Simulation summary

diamond cubic Si in Fd-3m, interstitial Nb, charge +2, spin 3/2, about Td symmetry, nucleus: Si with 4 Si at 2.34 to 2.36 Å, 4.83 Å from the atom with the most spin, mean of 4 alike by PBEsol on HSE06 geometries (remark: sensitive to the k-mesh) -> site spin magnetisation (Voronoi-cell integration) 0.027 electrons